Calculated properties

PdTe2 in Pa-3, neutral tellurium vacancy, 24-atom cell | HSEsol | calculated ε(lowest unoccupied) − ε(highest occupied): 0.000 eV
InAlPAs in P3m1, neutral As vacancy (site 3 of 3), 36-atom cell | rVV10 | calculated ε(lowest unoccupied) − ε(highest occupied): 0.000 eV